Simulation summary

Crystal  System  Functional  Remark  Result
the reaction Ru(CH3)Cp(CO)2* → Ru(CH2)Cp(CO)2* + H* on Ru(0001) precovered with 7.5 NH per nm²  1.59 nm² cell  RPBE//rev-vdW-DF2  the layer has a lower arrangement that the search missed  energy of the transition state relative to the gas-phase reactant 1.87 eV; energy of the transition state less that on the clean surface, both relative to the gas 1.88 eV
the reaction N2H4* → NH2NH* + H* on Mo(321) precovered with 12.6 NH per nm²  1.11 nm² cell  optB88-vdW//rev-vdW-DF2  the same calculation in rev-vdW-DF2 missed its lab check on clean surfaces' barriers; any barrier to entering the layer is left out  energy of the transition state relative to the gas-phase reactant -0.48 eV
the reaction HCOOH* → CHOH* + O* on Ir(211) precovered with 1.6 hfac per nm²  1.82 nm² cell, hfac: hexafluoroacetylacetonate  optB88-vdW//rev-vdW-DF2  the same calculation in rev-vdW-DF2 missed its lab check on clean surfaces' barriers; any barrier to entering the layer is left out  energy of the transition state relative to the gas-phase reactant -0.50 eV